First-principles data

1. Ge (germanium), N(Ge)–O(i) complex, at the measured lattice, charge 0, spin 1/2, about C1 symmetry, nucleus: Ge with 4 Ge at 2.45 Å, 6.17 Å from the atom with the most spin: HSE06 (remark: the isotropic part lacks core polarization) isotropic ⁷³Ge hyperfine coupling a -10.2 MHz, axial ⁷³Ge hyperfine coupling b (A∥ = a + 2b) -1.04 MHz